Computed values

| Compound | Space group | Method | Remark | E_form [eV per atom] |
|---|---|---|---|---|
| MgZn3S4 | Pmc21 | PBE+D4 | doubtful: it includes the strain energy of another functional's geometry | -1.07 |